First-principles data

* VPd5Au2 (I4/mmm), (100) surface, 5.9 Å film: r²SCAN near-Fermi-level density of states (DOS, window half-width ≈ 0.2 eV) 0.732 states/eV per atom, near-E_F spin polarization 20.64 %, largest local magnetic moment (spin contribution) 1.800 μ_B
* monoclinic Ta2SnO6 (010) surface (#12), slab thickness = 3.8 Å: GGA-PBEsol computed minimum direct band gap 1.816 eV
* In4Sn4Bi3Sb (P-43m): PET-OMat-S (machine-learned potential) polycrystalline shear wave velocity 1.160 km/s, Debye temperature from elastic constants 119.7 K
* tetragonal ZrNi2Ge3 (#139): r²SCAN length of lattice vector a 3.919 Å, length of lattice vector c 23.88 Å, crystallographic density D_x 7.725 g cm⁻³, average distance from each atom to its closest neighbor 2.399 Å, shortest interatomic contact 2.267 Å
* In8P3AsSb4 (Pm): HSE12 computed energy gap between occupied and unoccupied states 0.095 eV
* Ni2SeTe2 (P-1), (001) surface, 9.9 Å film: r²SCAN work function 4.78 eV
* Sc4Pd2CuIn (R-3m), neutral In-on-Pd antisite, 32-atom cell, from the pure elements: optB88-vdW (remark: doubtful: it includes the strain energy of another functional's geometry) E_f 1.19 eV
* rhombohedral Ba2BiTaO6, substitutional vanadium on the bismuth site, 1-in-4 replacement: LC-ωPBE computed energy gap between occupied and unoccupied states 7.235 eV, net spin magnetisation per cell 2 μ_B, largest local magnetic moment (spin contribution) 1.737 μ_B
* rhombohedral Cs2InBiI6 (10-10) surface (#148), slab thickness = 7.7 Å: HSE computed minimum direct band gap 2.206 eV
* tetragonal Mg3TaIr4 (#123), substitutional platinum on the iridium site, 1-in-16 replacement: DFT-LDA near-Fermi-level density of states (DOS, window half-width ≈ 0.4 eV) 0.234 states/eV per atom
* orthorhombic SrAg2GeS4 (001) surface (#23), slab thickness = 3.8 Å: r²SCAN electron affinity χ 3.48 eV
* Sc3Ru3Ge2Si (P-62m), neutral Si-on-Ru antisite, 27-atom cell, from the pure elements: rev-vdW-DF2 (remark: doubtful: it includes the strain energy of another functional's geometry) E_f 1.77 eV